Calculated properties

When monoclinic Sr6Bi3Sb [P2_1/c] is calculated with r²SCAN+rVV10, the electron density-of-states effective mass is 0.13 mₑ, the 300 K effective density of conduction-band states NC is 1.2e+18 per cm³, the E_CB2 − E_CB1 is 0.43 eV, the hole effective mass is 1.3 mₑ, the hole density-of-states effective mass is 1.5 mₑ and the VB effective density of states at 300 K is 4.4e+19 per cm³. We ran r²SCAN+U on tetragonal Sr2BiCoO6 [I4/m] and found that its electron density-of-states effective mass is 0.53 mₑ, its 300 K effective density of conduction-band states NC is 9.6e+18 per cm³, its energy difference from the first conduction band to the next with the same spin is 0.50 eV, its hole effective mass is 0.98 mₑ, its hole density-of-states effective mass is 2.3 mₑ and its VB effective density of states at 300 K is 8.7e+19 per cm³.